First-principles data

Within PBE, Y2Hf4O11 (space group C2) is found to have an E_form of -3.47 eV per atom.
NaSi2O4(OH) (space group P2_1) was studied in r²SCAN+rVV10, where its E_form equals -2.56 eV per atom.
Ga2GeO5 (space group Pnnm) was studied in r²SCAN+rVV10, where its E_form equals -2.02 eV per atom.
Within r²SCAN, Mg2Ni5CuB (space group I4mm) is found to have an E_form of -0.22 eV per atom.
Within r²SCAN+rVV10, AcTh2PS4 (space group I4/mcm) is found to have an E_form of -2.17 eV per atom.
BaSiAs2 (space group I-42d) was studied in r²SCAN+rVV10, where its E_form equals -0.80 eV per atom.
NaReN2 (space group R-3m) was studied in r²SCAN, where its E_form equals -0.18 eV per atom.
Within r²SCAN, TlYI4 (space group P-62m) is found to have an E_form of -1.35 eV per atom.
Within r²SCAN, AuCrS2 (space group P6_3/mmc) is found to have an E_form of -0.76 eV per atom.
NaCaV2O6 (space group C2/m) was studied in r²SCAN, where its E_form equals -2.75 eV per atom.
Mo6ReMn (space group I4/mmm) was studied in r²SCAN, where its E_form equals 0.04 eV per atom.
Bi3(C2O4)2Cl5 (space group P1) was studied in r²SCAN+D4, where its E_form equals -1.21 eV per atom.
K3CrO(CO3)2 (space group Cmmm) was studied in r²SCAN+U, where its E_form equals -1.93 eV per atom.
Within r²SCAN+U, KLiNi2O4 (space group C2/m) is found to have an E_form of -1.34 eV per atom.
Within r²SCAN+rVV10, Y2CdTe4 (space group Pnma) is found to have an E_form of -1.32 eV per atom.
TiMnRu4Sb2 (space group P4/mmm) was studied in r²SCAN+rVV10, where its E_form equals -0.42 eV per atom.
Fe2IrTcO8 (space group P2) was studied in HSE06, where its E_form equals -1.29 eV per atom.
InCrCl3 (space group C2/c) was studied in r²SCAN+U, where its E_form equals -1.18 eV per atom.
Within r²SCAN, ReIrGa6 (space group Pmn2_1) is found to have an E_form of -0.32 eV per atom.
BaAg2SnS4 (space group I222) was studied in r²SCAN, where its E_form equals -0.93 eV per atom.
Within r²SCAN+rVV10, Na2MgCl4 (space group Pbam) is found to have an E_form of -2.18 eV per atom.
Within HSE06, CsCuZnSe2 (space group I-4m2) is found to have an E_form of -0.88 eV per atom.
Within r²SCAN, ThPdAs (space group P6_3/mmc) is found to have an E_form of -1.20 eV per atom.
Within r²SCAN, La3ReN5 (space group I4/mcm) is found to have an E_form of -1.28 eV per atom.